DFT results

At the r²SCAN level, Ti2Ni7 (space group Fmmm) shows an enthalpy of formation of -0.3 eV atom⁻¹.
According to MACE-MPA-0 (machine-learned potential), Fe14MnCo (space group I4/mmm) has an elastic stiffness coefficient c44 of 124.3 GPa, a VRH Poisson's ratio of 0.284, a longitudinal sound velocity vl (polycrystalline) of 6.221 km s⁻¹, a S-wave velocity of the polycrystalline material of 3.417 km s⁻¹ and a Debye temperature derived from elastic moduli of 498.4 K.
According to optB88-vdW, Y2Mn2Ga2C (yttrium manganese gallium carbide) (space group No. 12) (remark: doubtful: the result may owe much to the strain of another method's geometry) has a net spin moment of 0.5 μB/atom.
At the r²SCAN level, InAlWO6 (indium aluminum tungsten oxide) (space group No. 163) (-1.2% biaxial strain in the (11-20) plane) shows a mean atomic volume of 11 Å^3/atom.